Computed values

r2SCAN+rVV10//rev-vdW-DF2 gives Ru(acac)3 on Ru(0001) with 15.7 preadsorbed Zn atoms per nm² (1.59 nm² cell, acac: acetylacetonate) (remark: the same calculation in rev-vdW-DF2 missed its lab check on clean surfaces) a binding energy to the surface (negative if bound) of -0.74 eV.
r2SCAN predicts that an O atom (bonded to 3 In and 1 Zn; 2.59 Å from the defect) at interstitial H (charge +1; as a hydroxyl; nearest metals In at 2.4 Å, Zn at 2.6 Å, In at 2.6 Å, In at 2.9 Å and Ga at 3.0 Å) in amorphous mixed oxide of indium, gallium and zinc in the atomic proportions 3:1:1 (remark: not checked against measurements; a learned potential made the glass; without the cell's charged background, about 0.2 eV higher per unit of positive charge; with the core hole its sign may differ) has an O 1s binding energy shift in the initial-state approximation, relative to the O mean in the pristine film of -0.10 eV and a ΔEB(O 1s, initial state) with respect to the same site in the defect-free cell of 0.05 eV.
optB88-vdW//rev-vdW-DF2 gives AlH(iPr-amd) adsorbed on Al-terminated NiAl(100) (iPr-amd: N,N'-diisopropylacetamidinate) (remark: the same calculation in rev-vdW-DF2 missed its lab check) a reaction energy to form it from solid aluminum and gaseous CH4, NH3 and H2 of 3.13 eV.
RPBE predicts that Ru diffusion along the Σ7 (321)[-111] symmetric tilt grain boundary in fcc Rh (remark: the same calculation in r2SCAN missed its lab check) has an energy barrier for migration along [-111] of the pair formed by Ru on a Rh site and a Rh vacancy of 0.97 eV, an energy barrier for migration along [1-45] of the pair formed by Ru on a Rh site and a Rh vacancy of 1.15 eV and an Em^[-111] (Ru interstitial/interstitialcy) of 1.34 eV.
HSE06 gives a pair made of a carbon monovacancy and a phosphorus substitutional on silicon (V_C–P_Si) in 3C-silicon carbide (F-43m) (3C polytype, charge +2, spin 1/2, about C3v symmetry, nucleus: Si with 3 C at 1.84 to 1.86 Å, 3.27 Å from the atom with the most spin, mean of 3 alike) (remark: the isotropic part lacks core polarization) an isotropic HFCC of ²⁹Si of -37.3 MHz and an anisotropic HF interaction constant b for ²⁹Si (defined by A∥ = a + 2b) of -7.91 MHz.
r2SCAN gives a platinum substitutional on lead (Pt_Pb) in tetragonal lead titanium oxide (P4mm) (remark: the spin is unsure) a number of unpaired spins in charge state +2 of 0.0, a number of unpaired spins in charge state +1 of 1, a number of unpaired spins in charge state 0 of 0.0 and a local magnetic moment on the Pt atom in charge state +1, within its PAW sphere of 0.51 μ_B.
PBE0-D3(BJ) on r2SCAN+rVV10 geometries gives the reaction As-Se + H2 → As-H + H-Se of one molecule with one As-Se bond in glassy As2Se3 (attack on As bonded to 3 Se, cleaving one 2.52 Å bond to Se that bridges 2 As at 87°, site chosen for low product energy) (remark: not checked against measurements; a learned potential made the glass) a reactant complex energy with respect to the isolated molecule and the empty glass of -0.03 eV.
transition-state theory on RPBE with r2SCAN+rVV10's prefactor predicts that one adsorbed Zr atom on an Ir(100) substrate (remark: the same calculation in r2SCAN+rVV10 missed its lab check on barriers) has a rate constant k_hop(25 °C) per path, easiest direction of 3.2e-05 s⁻¹, a rate constant k_hop(100 °C) per path, easiest direction of 0.080 s⁻¹, a rate constant k_hop(250 °C) per path, easiest direction of 590 s⁻¹ and a rate constant k_hop(400 °C) per path, easiest direction of 83000 s⁻¹.